a-InGaZnO4 at a low density of 4.75 g/cm³, O atom (bonded to 3 In at 2.02 to 2.13 Å), defect-free, quenched sample 2 by r2SCAN (remark: such values missed their lab check; a learned potential made the glass) → quadrupole coupling C_Q of ¹⁷O 5.96 MHz, field-gradient asymmetry η 0.78
amorphous phase of In-Ga-Zn-O with 1:2:1 cation stoichiometry, O atom (bonded to 1 In, 2 Ga and 1 Zn; 3.89 Å from the defect) at interstitial H (charge -1; as a hydroxyl; nearest metals Ga at 2.3 Å, In at 2.4 Å, Ga at 2.6 Å, Zn at 2.6 Å and In at 2.6 Å) by HSE06 on r2SCAN geometries (remark: such values missed their lab check; a learned potential made the glass; metals trap two of the electrons, and in HSE06 such forms are almost never as stable as charge +1; includes a lasting rearrangement of the glass) → quadrupole coupling C_Q of ¹⁷O -1.80 MHz